Computed values

interstitial H near the interface of SiO2 on GaN(1-100), 5.3 Å into the GaN from interface 1, bonded to 1 N at charge +1, bonded to 3 Ga at charge -1 by HISS (remark: one site in one model; a metastable level in HSE06; the same calculation in HSE06 missed its lab check) => thermodynamic charge transition level ε(0/-1) referenced to the GaN valence band maximum 2.33 eV
nitrogen dangling bond with three Ga neighbours plus an added F atom, near the interface of an Al2SiO5 on GaN(0001) stack, N-face GaN(000-1)/Al2SiO5, interface no. 2, 1.2 Å on the GaN side by TASK (remark: one site in one model; one charge is only metastable; a lower structure may be missing; the passivant doesn't stay bonded at the defect; the defect moves or rebonds away from this site; its depth differs with its charge; the same calculation in HSE06 missed its lab check) => thermodynamic charge transition level ε(0/-1) referenced to the GaN valence band maximum -0.23 eV
F on N's site with added H near the interface of Si3N4 on the polar faces of GaN, 1.2 Å into the GaN from interface 1, the Ga face, (0001), of GaN against Si3N4 by r²SCAN (remark: one site in one model; one charge is only metastable; includes a wider rearrangement of the stack; its rebonding leaves an atom further out short of a bond; the same calculation in HSE06 missed its lab check) => thermodynamic charge transition level ε(+1/0) referenced to the GaN valence band maximum 3.73 eV, thermodynamic charge transition level ε(+1/-1) referenced to the GaN valence band maximum 3.19 eV, thermodynamic charge transition level ε(0/-1) referenced to the GaN valence band maximum 2.64 eV